Computed values

GaRh7 (No. 225), +1.6% uniaxial strain along [001]; HSE; V/N: 13.6 Å^3/atom